compound & space group & system & functional & remark & maximum magnitude of the site-projected orbital moment [μ_B] \\
\hline
tetragonal MnZnCo2Se4 (manganese zinc cobalt selenide) & P-42m, tetragonal & - & PBEsol+SOC & - & 0.165 \\
trigonal FeBaSeO6 & P312, trigonal & on the lattice of BaFeTeO6 & PBEsol+SOC & - & 0.006 \\
Fe2O3 & R-3c & - & r2SCAN+SOC & doubtful & 0.028 \\
tetragonal TaVMn4Ga2 intermetallic & I4/mmm, tetragonal & - & PBEsol+SOC & doubtful & 0.046 \\